DFT results

amorphous InGaZnO$_4$ quenched at 3 K/ps, O atom (neighbours Ga at 1.84 Å (which has 4 O), Ga at 1.86 Å (4 O), In at 2.16 Å (5 O)), pristine structure from quench run 6, 1 eV line broadening, absolute energy scale set by the measured peak of ZnO | r2SCAN with a full core hole (remark: not checked against measurements; a learned potential made the glass) | O K-edge XANES peak height (absolute cross section, peak 1 of 3) 1.14 Mb | maximum cross-section σ$_{max}$ of O K-edge absorption peak 2 of 3 0.79 Mb | O K-edge XAS peak height (absolute cross section, 3rd of 3 peaks) 0.46 Mb
Ti adatom on monolayer 1H-MoS$_2$ (free-standing, one S vacancy in the upper face) under 2% biaxial tension, adsorbed from below | r2SCAN+rVV10 | electrons lost by Ti according to Bader charge analysis 1.40 e | Hirshfeld magnetic moment of Ti 1.33 μ_B | total magnetization 4 μ_B | nearest-neighbor Ti–S distance 2.25 Å | nearest-neighbor Ti–Mo distance 3.13 Å
monoclinic HfO$_2$, vacancy–Sc complex ($\mathrm{V_{O}}$–$\mathrm{Sc_{Hf}}$), charge +2, spin 1/2, on the O site with 3 Hf at a mean 2.08 Å, about C1 symmetry, nucleus: Hf with 7 O at 2.03 to 2.23 Å, 2.19 Å from the atom with the most spin | hybrid DFT (HSE06) | spin density integrated over the atom's Voronoi cell -0.009 electrons | N$_d$↑ − N$_d$↓ in the atom's PAW sphere -0.009 electrons
V_Si–H complex near the interface of Si$_4$O$_5$N$_2$ on Si(001), 1.0 Å from interface 1 on the Si side | HISS (remark: one site in one model; the defect moves or rebonds away from this site; the same calculation in HSE06 missed its lab check) | Fermi energy relative to the Si VBM at which charge states 0 and -1 are equally stable 1.32 eV
YF3(010), ligand transfer F* + HCl → Cl* + HF, which hands Cl to a top Y atom (originally bonded to 8 F), 1.66 nm² cell | RPBE//r2SCAN+rVV10 (remark: not checked against measurements) | adsorption energy before reaction (negative if bound) 0.05 eV | net reaction energy including product desorption, relative to the separated reactants 0.31 eV | ΔE$_{rxn}$ (separated reactants → adsorbed products, before desorption) 0.30 eV | desorption energy of the volatile product 0.01 eV
fluorinated bixbyite Y2O3(111), with 3.1 F per nm², reaction YH* + 2 F* → Y vacancy + YHF2(g) at a top Y atom (originally bonded to 3 O and 3 F), 1.94 nm² cell | RPBE//r2SCAN+rVV10 (remark: not checked against measurements) | energy change on desorption of the etch product 6.19 eV
HfSiO4 (space group I41/amd), P on Si's site next to Y on Hf's site, charge -1, spin 1/2, about C1 symmetry, nucleus: O with 1 P at 1.61 Å and 2 Hf at 2.19 to 2.30 Å, 1.61 Å from the atom with the most spin | hybrid DFT (HSE06) (remark: this charge is never the stable one) | smallest-magnitude principal value of the ¹⁷O hyperfine tensor -23.5 MHz | ¹⁷O principal hyperfine coupling constant (middle by magnitude) -23.8 MHz | principal component of A(¹⁷O) with the largest absolute value -40.5 MHz | core contribution to the ¹⁷O Fermi contact term 3.66 MHz
α-cristobalite SiO2(101) with 4.9 single silanols per nm², reaction O-AlMeCl* + O3 → O-AlCl(OOOMe)* (oxidant's insertion; following O-H* + AlMe2Cl → O-AlMeCl* + CH4; the grafted Al is bonded to one O and one OH of the surface), 1.63 nm² cell | rev-vdW-DF2//r2SCAN+rVV10 (remark: not checked against measurements) | adsorption energy before reaction (negative if bound) -0.24 eV | energy of the product relative to the separated reactants -3.20 eV